SnGeSeTe [R3m], Sb substituting for Te, 1 in 7 | DFT (LDA) (remark: doubtful: it includes the strain energy of another functional's geometry) | energy of substitution: 0.57 eV
AlBN$_2$ [#156], Ge replacing Al (Ge$_{Al}$), sublattice concentration 1/9 | DFT-r2SCAN (remark: doubtful: it includes the strain energy of another functional's geometry) | energy of substitution: 5.80 eV
InAl$_3$AsSb$_3$ [#160], Cd replacing In (Cd$_{In}$), sublattice concentration 1/4 | vdW-DF2 (remark: doubtful: it includes the strain energy of another functional's geometry) | energy of substitution: 0.19 eV
Nb$_2$C (diniobium carbide) [#164], B replacing C (B$_{C}$), sublattice concentration 1/9 | PET-MAD-S 1.6 (machine-learned potential) | energy of substitution: 0.39 eV